Relaxed structures from a DFT study of interstitial O at the Ga core of the Frank partial of vacancy type in GaAs (F-43m)

They can include metastable forms and reference structures, such as a clean host or a free molecule. Learned potentials proposed many of the starting structures, and made any amorphous part.

The defect in the dipole's cell (As308Ga308O, charge -2), relaxed in r2SCAN:
617
Lattice="21.3215 -21.2769 -1.8854 20.0624 21.2769 1.9412 0 0 16.0337" pbc="T T T"
Ga 26.367 -1.259 -0.078
Ga 26.29 -11.018 0.032
As 26.298 -8.563 0.037
Ga 28.547 -7.574 0.014
Ga 7.858 -6.635 0.038
As 28.522 -5.17 0.001
Ga 24.016 -4.515 0.037
As 7.907 -4.165 0.029
Ga 10.27 -3.611 -0.034
Ga 3.348 -2.952 0.027
As 24.072 -2.086 -0.002
As 3.494 -0.466 0.039
As 37.712 -0.353 0.043
As 19.106 -18.335 0.081
Ga 21.489 -17.572 0.088
As 21.583 -15.108 0.068
Ga 23.939 -14.325 0.059
Ga 16.969 -14.06 0.07
As 23.971 -11.863 0.051
As 17.013 -11.603 0.066
Ga 19.357 -10.926 0.063
Ga 12.424 -10.39 0.07
As 19.383 -8.481 0.062
As 12.438 -7.937 0.085
Ga 21.706 -7.737 0.053
As 33.065 -7.46 0.052
Ga 14.807 -7.382 0.056
Ga 35.264 -6.263 0.062
As 21.713 -5.296 0.054
As 14.837 -4.952 0.06
Ga 17.184 -4.326 0.068
Ga 30.543 -3.798 0.081
As 35.268 -3.734 0.063
Ga 37.625 -2.851 0.061
As 17.222 -1.909 0.096
Ga 19.534 -1.173 0.08
Ga 12.693 -0.592 0.095
Ga 14.96 2.103 0.22
As 12.6 1.739 0.87
Ga 29.939 -1.68 0.978
Ga 9.473 7.578 1.796
As 27.558 -1.967 1.916
Ga 31.943 1.261 1.921
As 7.357 6.193 1.942
As 14.1 7.638 1.916
As 9.531 10.034 1.89
Ga 11.689 11.334 1.922
Ga 27.457 -14.277 2.039
As 27.471 -11.777 2.046
Ga 29.681 -10.604 2.027
As 29.752 -8.145 2.049
Ga 25.152 -7.753 2.045
As 25.152 -5.31 2.046
Ga 27.415 -4.379 2.006
As 4.499 -3.831 2.029
Ga 6.886 -3.16 2.031
Ga 23.008 -1.256 2.038
As 7.166 -0.646 2.02
As 34.049 -0.265 2.03
Ga 4.808 0.325 2.018
Ga 38.953 0.458 2.043
As 22.996 1.177 2.036
Ga 25.318 1.935 2.008
As 4.964 2.826 2.008
Ga 7.371 3.618 2.018
As 32.218 3.684 1.96
Ga 34.6 4.109 2
As 25.312 4.35 2.011
As 18.543 4.52 2.046
Ga 27.658 4.928 1.999
Ga 20.834 5.297 2.026
As 34.682 6.583 2.001
As 27.723 7.366 1.99
As 20.85 7.739 1.993
Ga 30.097 7.886 1.991
Ga 23.166 8.474 1.993
Ga 16.341 8.578 1.963
As 30.117 10.341 1.988
As 23.187 10.92 1.981
As 16.31 11.019 1.951
Ga 25.526 11.602 1.984
Ga 18.613 11.864 1.964
As 25.558 14.052 1.975
As 18.635 14.321 1.955
Ga 20.973 15.105 1.964
As 21.042 17.566 1.956
As 22.677 -18.401 2.098
Ga 17.938 -17.479 2.084
As 25.116 -15.139 2.067
As 18.07 -14.995 2.074
Ga 20.427 -14.265 2.075
As 20.483 -11.802 2.067
As 13.548 -11.308 2.065
Ga 22.818 -11.032 2.058
Ga 15.902 -10.695 2.07
As 22.842 -8.577 2.056
As 15.921 -8.248 2.072
As 8.95 -7.558 2.051
Ga 18.271 -7.609 2.067
Ga 11.3 -6.956 2.061
Ga 31.906 -6.813 2.085
As 18.293 -5.176 2.071
As 11.315 -4.473 2.068
Ga 20.609 -4.443 2.059
As 31.868 -4.328 2.132
Ga 13.724 -4.11 2.066
Ga 34.018 -2.954 2.064
As 20.689 -2.009 2.059
As 13.693 -1.716 2.077
Ga 16.072 -1.079 2.088
As 16.258 1.31 2.097
Ga 18.528 2.089 2.064
Ga 13.998 5.247 2.123
As 11.57 4.741 2.533
Ga 30.448 -1.309 3.305
As 12.743 1.498 3.386
As 10.85 6.874 3.665
Ga 12.907 8.253 3.899
As 12.907 10.676 3.916
As 15.151 14.24 3.946
As 17.506 17.599 3.947
As 19.972 20.88 3.943
As 12.442 -7.924 4.043
As 33.118 -7.569 4.043
Ga 28.528 -7.51 4.046
Ga 24.019 -4.508 4.048
As 35.303 -3.745 4.04
Ga 3.349 -2.955 4.026
As 24.139 -2.079 4.044
Ga 26.458 -1.26 4.009
As 3.499 -0.471 3.997
As 37.718 -0.346 4.044
Ga 1.161 0.402 3.991
Ga 35.363 0.523 4.015
As 30.726 0.915 4.003
As 26.412 1.133 4.021
Ga 21.878 2.008 4.046
Ga 15.041 2.108 4.029
As 8.55 2.619 4.045
As 35.623 3.073 4.016
Ga 3.744 3.661 3.994
As 28.745 4.159 4.035
As 21.924 4.447 4.034
Ga 31.139 4.536 4.019
Ga 24.238 5.178 4.035
Ga 17.435 5.342 4.045
As 31.209 6.989 4.007
Ga 33.579 7.512 4.011
As 24.275 7.614 3.997
As 17.441 7.775 3.988
Ga 26.615 8.268 3.983
Ga 19.738 8.583 3.997
As 26.639 10.707 3.983
As 19.748 11.033 3.976
Ga 29.009 11.26 3.994
Ga 15.134 11.762 3.955
Ga 22.074 11.795 3.981
As 22.116 14.254 3.971
Ga 24.468 14.971 3.98
Ga 17.464 15.128 3.958
Ga 19.869 18.402 3.954
As 19.107 -18.336 4.094
Ga 21.491 -17.575 4.103
As 21.583 -15.11 4.083
Ga 23.938 -14.326 4.076
Ga 16.962 -14.073 4.076
As 23.967 -11.861 4.067
As 17.011 -11.613 4.072
Ga 26.283 -11.011 4.052
Ga 19.355 -10.929 4.071
Ga 12.431 -10.378 4.056
As 19.385 -8.482 4.069
As 26.296 -8.549 4.057
Ga 21.709 -7.736 4.061
Ga 14.808 -7.36 4.083
Ga 7.849 -6.63 4.055
Ga 35.278 -6.285 4.065
As 21.717 -5.293 4.06
As 28.504 -5.099 4.075
As 14.833 -4.924 4.093
Ga 17.186 -4.32 4.077
As 7.891 -4.156 4.06
Ga 37.645 -2.845 4.061
As 17.245 -1.903 4.067
Ga 19.565 -1.169 4.056
Ga 12.694 -0.785 4.133
Ga 8.239 0.119 4.146
As 19.57 1.263 4.091
As 15.172 4.499 4.087
Ga 10.258 -3.636 4.173
Ga 11.027 3.091 4.249
Ga 30.727 -4.086 4.313
As 10.339 -1.217 4.813
Ga 28.604 1.86 4.781
O 30.417 -2.286 4.864
Ga 9.557 7.328 5.79
As 9.592 9.866 5.838
As 7.344 6.151 5.904
As 13.997 7.511 5.942
Ga 11.71 11.242 5.926
As 27.484 -11.801 6.043
Ga 29.71 -10.668 5.966
As 29.761 -8.204 6.02
As 4.463 -3.846 6.039
As 34.144 -0.329 6.025
Ga 4.659 0.346 6.028
Ga 32.037 1.053 6.039
As 22.961 1.164 6.047
Ga 25.257 1.885 6.036
As 4.947 2.827 5.998
Ga 7.371 3.607 6.018
As 32.211 3.551 6.031
Ga 34.575 4.084 6.026
As 25.353 4.326 6.022
Ga 27.68 5.057 6.031
Ga 20.816 5.287 6.036
As 34.673 6.562 6.017
As 27.709 7.459 6.015
As 20.859 7.732 5.996
Ga 30.1 7.905 6.011
Ga 16.251 8.508 5.982
Ga 23.173 8.475 5.998
As 30.125 10.356 6.004
As 23.186 10.92 5.986
As 16.283 10.971 5.966
Ga 25.529 11.585 5.992
Ga 18.59 11.841 5.976
As 25.555 14.04 5.987
As 18.626 14.305 5.965
Ga 20.966 15.097 5.971
As 21.041 17.561 5.96
As 22.687 -18.401 6.111
Ga 17.931 -17.488 6.097
As 25.133 -15.142 6.077
As 18.056 -15.006 6.084
Ga 20.414 -14.272 6.085
Ga 27.49 -14.304 6.052
As 20.472 -11.81 6.077
As 13.531 -11.304 6.074
Ga 22.805 -11.037 6.07
Ga 15.893 -10.72 6.077
As 22.828 -8.585 6.068
As 15.919 -8.276 6.075
Ga 25.134 -7.76 6.061
As 8.963 -7.564 6.058
Ga 18.265 -7.62 6.075
Ga 11.348 -7.084 6.074
Ga 31.975 -7.003 6.084
As 25.107 -5.322 6.067
As 18.288 -5.187 6.077
As 11.4 -4.656 6.081
Ga 20.605 -4.452 6.067
Ga 27.351 -4.389 6.098
Ga 13.736 -4.006 6.098
Ga 6.828 -3.159 6.061
Ga 34.119 -3.005 6.065
As 20.668 -2.019 6.067
As 27.49 -1.972 6.124
As 13.842 -1.563 6.138
Ga 22.997 -1.269 6.058
Ga 16.192 -1.034 6.08
As 6.916 -0.629 6.082
Ga 38.962 0.456 6.051
As 16.057 1.368 6.133
Ga 18.394 2.106 6.076
As 18.512 4.533 6.067
Ga 13.902 5.066 6.075
As 32.115 -4.568 6.199
As 12.105 3.428 6.384
Ga 29.874 -1.866 6.735
As 10.372 -1.18 7.339
Ga 28.648 1.755 7.251
As 30.558 0.329 7.83
As 10.703 6.855 7.847
Ga 12.84 8.177 7.947
Ga 28.539 -7.571 8.043
As 7.906 -4.161 8.045
Ga 30.587 -3.811 7.976
Ga 10.269 -3.609 7.983
Ga 3.348 -2.952 8.045
Ga 8.326 0.216 7.962
Ga 1.157 0.402 8.033
Ga 35.365 0.498 8.035
As 26.413 1.133 8.04
As 19.57 1.258 8.047
Ga 21.876 2.009 8.049
As 8.581 2.826 8.045
As 35.622 3.042 8.024
Ga 3.763 3.659 8.004
As 28.752 4.074 7.996
As 21.925 4.447 8.034
Ga 31.126 4.511 8.02
Ga 24.235 5.178 8.007
As 31.201 6.966 8.016
Ga 33.565 7.505 8.02
As 24.269 7.614 8.007
As 17.448 7.774 7.983
Ga 26.607 8.274 8.031
Ga 19.743 8.58 7.99
As 12.882 10.63 7.957
As 26.632 10.709 8.009
As 19.748 11.029 7.981
Ga 29.002 11.257 8.007
Ga 15.11 11.742 7.964
Ga 22.071 11.791 7.987
As 15.148 14.23 7.959
As 22.107 14.248 7.979
Ga 24.454 14.961 7.984
Ga 17.463 15.127 7.967
As 17.509 17.6 7.957
Ga 19.876 18.404 7.964
As 19.997 20.883 7.952
As 19.104 -18.341 8.103
Ga 21.487 -17.575 8.108
As 21.58 -15.112 8.087
Ga 23.936 -14.328 8.078
Ga 16.925 -14.111 8.086
As 23.968 -11.867 8.069
As 16.988 -11.642 8.083
Ga 26.288 -11.022 8.052
Ga 19.335 -10.949 8.081
Ga 12.419 -10.399 8.09
As 26.293 -8.568 8.056
As 19.369 -8.5 8.08
As 12.435 -7.943 8.103
Ga 21.693 -7.748 8.075
As 33.114 -7.55 8.127
Ga 14.804 -7.387 8.073
Ga 7.855 -6.63 8.055
Ga 35.284 -6.284 8.08
As 21.697 -5.305 8.077
As 28.53 -5.167 8.065
As 14.835 -4.956 8.075
Ga 23.997 -4.519 8.081
Ga 17.182 -4.327 8.08
As 35.314 -3.751 8.093
Ga 37.654 -2.854 8.083
As 24.078 -2.088 8.096
As 17.222 -1.909 8.095
Ga 26.375 -1.256 8.146
Ga 19.535 -1.174 8.068
Ga 12.692 -0.591 8.107
As 3.493 -0.467 8.057
As 37.723 -0.356 8.06
As 15.114 4.514 8.119
Ga 17.391 5.344 8.077
Ga 14.956 2.111 8.231
Ga 10.73 4.355 8.161
As 12.598 1.739 8.886
Ga 9.474 7.563 9.811
Ga 31.806 0.865 9.931
As 9.531 10.014 9.901
Ga 29.689 -10.613 10.036
As 31.844 -4.22 10.042
As 4.499 -3.83 10.048
Ga 6.886 -3.158 10.049
As 7.167 -0.645 10.038
As 34.067 -0.328 10.03
Ga 4.808 0.324 10.036
As 4.965 2.824 10.025
As 32.124 3.397 9.992
Ga 7.372 3.614 10.035
Ga 34.504 3.998 10.018
As 25.301 4.351 10.032
Ga 27.655 4.9 10.014
Ga 20.83 5.298 10.037
As 7.356 6.186 9.959
As 34.631 6.497 10.019
As 27.721 7.345 10.01
As 14.099 7.637 9.954
As 20.845 7.74 10.006
Ga 30.093 7.871 10.021
Ga 23.16 8.477 10.006
Ga 16.341 8.575 9.984
As 30.113 10.33 10.012
As 23.183 10.923 9.995
As 16.31 11.017 9.973
Ga 11.71 11.264 9.978
Ga 25.522 11.606 10.002
Ga 18.613 11.863 9.983
As 25.555 14.056 9.992
As 18.636 14.32 9.975
Ga 20.973 15.105 9.983
As 21.043 17.566 9.976
As 22.678 -18.403 10.115
Ga 17.919 -17.495 10.1
As 25.116 -15.141 10.084
As 18.051 -15.014 10.091
Ga 20.412 -14.277 10.091
Ga 27.457 -14.279 10.054
As 20.47 -11.815 10.083
As 27.473 -11.78 10.062
As 13.53 -11.345 10.08
Ga 22.807 -11.041 10.074
Ga 15.882 -10.722 10.086
As 22.832 -8.587 10.074
As 15.907 -8.271 10.088
As 29.763 -8.156 10.053
Ga 25.143 -7.757 10.064
As 8.947 -7.555 10.066
Ga 18.254 -7.626 10.083
Ga 11.298 -6.957 10.076
Ga 31.878 -6.737 10.055
As 25.143 -5.316 10.071
As 18.273 -5.191 10.087
As 11.313 -4.474 10.084
Ga 20.586 -4.455 10.078
Ga 27.404 -4.369 10.079
Ga 13.723 -4.112 10.081
Ga 34.039 -2.947 10.062
As 20.618 -2.019 10.071
As 13.689 -1.717 10.087
Ga 22.912 -1.252 10.056
Ga 16.067 -1.078 10.09
Ga 38.948 0.453 10.065
As 22.989 1.179 10.054
As 16.255 1.312 10.106
Ga 25.319 1.939 10.053
Ga 18.525 2.089 10.072
As 18.539 4.52 10.058
Ga 14 5.246 10.15
As 27.625 -1.962 10.155
As 11.572 4.739 10.555
As 12.743 1.498 11.402
As 10.85 6.873 11.687
Ga 12.91 8.246 11.946
Ga 3.349 -2.955 12.046
Ga 29.434 -1.695 12.043
As 3.499 -0.471 12.016
Ga 1.16 0.4 12.01
As 30.517 0.466 12.011
Ga 35.336 0.501 12.04
Ga 15.043 2.102 12.045
As 35.601 3.038 12.032
Ga 3.745 3.659 12.011
As 28.714 4.075 12.045
Ga 31.104 4.423 12.018
As 21.915 4.451 12.048
Ga 24.226 5.19 12.048
As 31.193 6.904 12.014
Ga 33.552 7.466 12.024
As 24.268 7.622 12.01
As 17.442 7.773 12.007
Ga 26.61 8.264 11.993
Ga 19.738 8.582 12.014
As 12.914 10.669 11.983
As 26.636 10.705 11.996
As 19.748 11.032 11.994
Ga 29.004 11.264 12.006
Ga 15.138 11.761 11.981
Ga 22.073 11.795 11.998
As 15.155 14.238 11.978
As 22.116 14.254 11.989
Ga 24.467 14.973 11.998
Ga 17.468 15.125 11.981
As 17.512 17.595 11.976
Ga 19.873 18.4 11.978
As 19.969 20.878 11.964
As 19.102 -18.342 12.107
Ga 21.486 -17.579 12.117
As 21.577 -15.116 12.097
Ga 23.932 -14.334 12.09
Ga 16.93 -14.109 12.093
As 23.959 -11.872 12.081
As 16.989 -11.643 12.087
Ga 19.335 -10.952 12.087
Ga 26.274 -11.028 12.066
Ga 12.425 -10.388 12.067
As 26.282 -8.575 12.068
As 19.365 -8.505 12.086
As 12.436 -7.933 12.056
Ga 21.687 -7.759 12.079
Ga 28.52 -7.577 12.054
Ga 14.801 -7.368 12.097
As 33.054 -7.442 12.068
Ga 7.849 -6.628 12.071
Ga 35.264 -6.263 12.082
As 21.684 -5.322 12.079
As 28.525 -5.195 12.061
As 14.824 -4.932 12.109
Ga 23.98 -4.54 12.067
Ga 17.175 -4.326 12.094
As 7.892 -4.155 12.077
Ga 30.549 -3.808 12.081
As 35.27 -3.74 12.07
Ga 37.625 -2.853 12.081
As 23.95 -2.115 12.066
As 17.21 -1.908 12.081
Ga 26.228 -1.357 12.059
Ga 19.517 -1.166 12.07
Ga 12.699 -0.786 12.149
As 37.7 -0.355 12.062
As 26.358 1.064 12.056
As 19.556 1.264 12.104
Ga 21.863 2.014 12.057
As 8.551 2.619 12.063
As 15.175 4.493 12.11
Ga 17.437 5.34 12.063
Ga 10.259 -3.634 12.19
Ga 8.241 0.119 12.164
Ga 11.028 3.09 12.269
As 10.343 -1.216 12.831
Ga 28.579 1.767 12.792
Ga 9.556 7.339 13.808
As 7.345 6.155 13.921
As 9.597 9.885 13.856
Ga 29.72 -10.655 13.986
As 29.778 -8.184 14.034
Ga 27.395 -4.355 14.031
As 27.634 -1.951 13.951
Ga 4.661 0.346 14.045
Ga 31.895 0.824 14.04
Ga 25.224 1.898 14.031
As 4.948 2.828 14.015
As 32.138 3.39 14.024
Ga 7.372 3.609 14.035
Ga 34.505 4.012 14.035
As 25.335 4.333 14.032
Ga 27.67 5.037 14.03
As 34.636 6.505 14.031
As 27.705 7.443 14.015
As 14.006 7.5 13.974
As 20.86 7.732 14.014
Ga 30.094 7.893 13.998
Ga 16.256 8.507 14.004
Ga 23.172 8.478 14.016
As 30.12 10.347 14.005
As 23.186 10.922 14.003
As 16.288 10.971 13.991
Ga 11.681 11.333 13.95
Ga 25.529 11.585 14.005
Ga 18.594 11.84 13.997
As 25.556 14.041 14.002
As 18.628 14.303 13.988
Ga 20.967 15.096 13.991
As 21.042 17.56 13.983
As 22.687 -18.4 14.126
Ga 17.932 -17.485 14.106
As 25.134 -15.14 14.092
As 18.058 -15.002 14.1
Ga 20.416 -14.27 14.098
Ga 27.491 -14.298 14.068
As 20.474 -11.807 14.092
As 27.489 -11.794 14.059
As 13.531 -11.301 14.085
Ga 22.808 -11.034 14.085
Ga 15.892 -10.72 14.09
As 22.835 -8.581 14.082
As 15.915 -8.277 14.09
Ga 25.144 -7.749 14.071
As 8.963 -7.566 14.071
Ga 18.26 -7.624 14.091
Ga 11.348 -7.085 14.088
Ga 31.887 -6.75 14.081
As 25.139 -5.309 14.065
As 18.277 -5.192 14.095
As 11.399 -4.658 14.098
Ga 20.592 -4.459 14.086
As 31.866 -4.242 14.104
Ga 13.734 -4.008 14.116
As 4.466 -3.847 14.057
Ga 6.83 -3.159 14.079
Ga 34.054 -2.958 14.079
As 20.59 -2.025 14.088
Ga 22.889 -1.264 14.073
Ga 16.19 -1.037 14.108
As 6.918 -0.63 14.099
As 34.121 -0.344 14.06
Ga 38.951 0.451 14.068
As 22.931 1.167 14.062
Ga 18.391 2.104 14.095
As 18.513 4.531 14.087
Ga 13.905 5.056 14.101
Ga 20.816 5.288 14.056
As 13.84 -1.564 14.16
As 16.056 1.364 14.151
As 12.103 3.425 14.406
Ga 28.62 1.782 15.275
As 10.372 -1.18 15.358
As 10.7 6.869 15.865
Ga 8.327 0.217 15.979
Ga 1.157 0.403 16.047
As 26.388 1.134 16.019
As 35.62 3.052 16.039
Ga 3.763 3.661 16.019
As 28.74 4.098 16.012
Ga 31.116 4.537 15.971
Ga 24.234 5.181 16.025
As 31.197 6.985 16.002
Ga 33.566 7.51 16.024
As 24.27 7.617 16.024
As 17.455 7.772 16.003
Ga 12.831 8.203 15.955
Ga 26.61 8.271 16.035
Ga 19.748 8.578 16.01
As 12.87 10.664 15.957
As 26.633 10.707 16.02
As 19.752 11.027 16
Ga 29.003 11.254 16.014
Ga 15.107 11.757 15.98
Ga 22.075 11.79 16.006
As 15.135 14.242 15.976
As 22.109 14.246 15.998
Ga 24.457 14.959 16.002
Ga 17.454 15.127 15.984
As 17.495 17.6 15.976
Ga 19.868 18.404 15.982
As 19.99 20.883 15.968
As 30.553 0.504 16.082
Ga 35.355 0.508 16.078
As 19.565 1.258 16.071
Ga 21.868 2.011 16.069
As 8.58 2.829 16.062
As 21.925 4.448 16.055
As 15.122 4.503 16.138
Ga 17.396 5.341 16.098
Ga 10.727 4.365 16.175
